We ran optB88-vdW//rev-vdW-DF2 on the reaction Ir(CH2CHCHCH2)Cp(g) + 1/4 N2H4(g) → Ir(s) + CpH(g) + CH2CHCHCH2(g) + 1/4 N2(g) (remark: this method missed its lab check, putting depositions too far uphill) and found that its electronic reaction energy is -0.81 eV, its reaction free energy with each gas at 1 bar (200 °C) is -1.78 eV, its reaction free energy with each gas at 1 bar (300 °C) is -1.96 eV and its reaction free energy with each gas at 1 bar (400 °C) is -2.14 eV.
When the gas-phase reaction W(NtBu)2(NMe2)2 + HF → W(NtBu)2F(NMe2) + HNMe2 is calculated with ωB97M(2)//PBE0-D3(BJ) (remark: not checked against measurements; the reactants first form a complex; the barrier from the reactants' complex may be much higher), the activation enthalpy at 298 K (one step, from separated reactants) is -26.9 kJ/mol.
When interstitial oxygen complexed with a substitutional tin impurity at the gallium site in InGaZnO4 (IGZO) (P2/m, monoclinic) (Ga and Zn ordered in rows, charge 0, spin 1/2, about C1 symmetry, nucleus: In with 7 O at 2.17 to 2.38 Å, 2.38 Å from the atom with the most spin) is calculated with DD-PBE0 on HSE06 geometries (remark: this charge is never the stable one; the isotropic part lacks core polarization), the isotropic ¹¹⁵In hyperfine coupling a is -84.1 MHz and the axial ¹¹⁵In hyperfine coupling b (A∥ = a + 2b) is -1.92 MHz.
We ran PBEsol on rescaled r2SCAN geometries on a free-standing (111) slab, 0.61 nm thick, of CoSi2 (cobalt disilicide) (Fm-3m, cubic) (6 atomic layers thick, terminated on each side by Si 0.77 Å above the next Co plane before relaxation, ordered top-side Cl adsorption at 8.2×10¹⁴ atoms/cm², [1-21] transport at 300 K) (remark: not checked against measurements) and found that its ballistic conductance per width is 4.22 G₀/nm, its ballistic conductance per cross-sectional area is 0.533 ×10¹⁵ S/m², its ratio to the bulk's ballistic conductance per area is 0.650, its ratio to the bulk's conductivity (at the same constant relaxation time) is 0.657 and its ratio to the clean film's ballistic conductance (along the same crystal direction) is 0.517.
When a pair of neutral Ar and Ta atoms in vacuum (lowest electronic state found, head-on collision, vs. center-of-mass energy) is calculated with scalar-relativistic ωB97M-V (remark: not checked against measurements; lacks spin-orbit coupling, which matters here), the distance of closest approach (at 1 eV) is 2.292 Å, the distance of closest approach (at 3 eV) is 1.991 Å, the distance of closest approach (at 10 eV) is 1.682 Å, the distance of closest approach (at 30 eV) is 1.393 Å and the distance of closest approach (at 100 eV) is 1.087 Å.
When a substitutional antimony impurity at the sulfur site in tungstenite (tungsten disulfide) (P63/mmc, hexagonal) is calculated with HSE06 (remark: may be too deep; not checked against measurements), the transition level above valence band (0/-1) is 0.10 eV and the transition level below conduction band (0/-1) is 1.49 eV.
When a substitutional gold impurity at the silicon site in quartz (silica) (P3221, trigonal) (charge +1, spin 1, about C1 symmetry, nucleus: O with 1 Si at 1.65 Å and 1 Au at 1.87 Å, 1.87 Å from the atom with the most spin, the lower in isotropic coupling's size of 2 such) is calculated with DD-PBE0 on HSE06 geometries, the isotropic ¹⁷O hyperfine coupling a is -11.7 MHz, the axial ¹⁷O hyperfine coupling b (A∥ = a + 2b) is -24.7 MHz, the quadrupole coupling eQVzz/h of ¹⁷O is 7.71 MHz and the net spin on the atom (in its Voronoi cell) is 0.283 electrons.
We ran r2SCAN ΔSCF on r2SCAN+rVV10 geometries on a Cl atom (in ClSn; bonded to Sn, and to Al of the surface) of reacted SnCl4 (split into Cl3Sn (on Al and Ni) and Cl (on Al and Ni)) on bare NiAl(110) (coverage 1.08 per nm²) (remark: not checked against measurements; other products may be lower) and found that its core-level Cl 2p3/2 binding-energy shift (relative to Cl bonded to Sn in gaseous SnCl4, after adding the adsorbate-free surface's work function) is -3.06 eV, its initial-state part of the Cl 2p3/2 shift (relative to Cl bonded to Sn in gaseous SnCl4, after adding the adsorbate-free surface's work function) is -0.48 eV and its final-state (screening) part of the Cl 2p3/2 shift (relative to Cl bonded to Sn in gaseous SnCl4, after adding the adsorbate-free surface's work function) is -2.58 eV.
We ran LAK on r2SCAN geometries on a Zn atom (neighbours O at 1.89, 1.90, 1.93 and 2.10 Å; nearest metal Ga at 3.06 Å; 4.76 Å from the defect) at an O vacancy (charge +1; the missing O was bonded to 1 In, 1 Ga and 1 Zn; nearest metals In at 1.9 Å, Zn at 2.0 Å, Ga at 2.6 Å, Ga at 3.7 Å and Ga at 3.9 Å) in amorphous In-Ga-Zn oxide (In:Ga:Zn = 1:2:1) (remark: a learned potential made the glass; this form is never the stable one in HSE06) and found that its net s spin on the atom (in its PAW sphere) is 0.001 electrons, its net p spin on the atom (in its PAW sphere) is 0.002 electrons and its net d spin on the atom (in its PAW sphere) is 0.003 electrons.
We ran RPBE + defect scattering theory on a substitutional manganese impurity at the nickel site in NiSi (nickel monosilicide) (Pnma, orthorhombic) (remark: not checked against measurements; the functionals differ widely) and found that its residual resistivity in the dilute limit (averaged over directions) is 13.5 μΩ cm per at.%.
We ran scalar-relativistic r2SCAN on a pair of neutral He and La atoms in vacuum (lowest electronic state found, head-on collision, vs. center-of-mass energy) (remark: not checked against measurements) and found that its distance of closest approach (at 300 eV) is 0.4856 Å, its distance of closest approach (at 1000 eV) is 0.295 Å and its distance of closest approach (at 3000 eV) is 0.1726 Å.
We ran ωB97M-V/SMD//B3LYP-D4 with no outer waters on the aqueous conversion of [Cu(C6H5O7)(H2O)]²⁻ (roughly tetrahedral, singlet, ligand bound by 1 alcohol OH and 2 carboxyl O, protonated at coordinated alcohol O) to [Cu(C6H5O7)(H2O)]²⁻ (T-shaped, singlet, ligand bound by 1 alcohol OH and 1 carboxyl O, protonated at coordinated alcohol O) (ligand, in any protonation state: citrate) (remark: not checked against measurements) and found that its standard Gibbs energy change at 25 °C is 7.6 kJ/mol.